Crystal & Symmetry & System & Functional & E$_{surf}$ [J/m²] \\
\hline
S$_5$SeZn$_6$ & P31m & (10-10) surface, film 17.2 angstroms in thickness & PET-OMAD-S (machine-learned potential) & 0.45 \\
KNaLaNbO5 & P4/nmm & (100) surface, 5.8 Å film & r2SCAN meta-GGA & 0.88 \\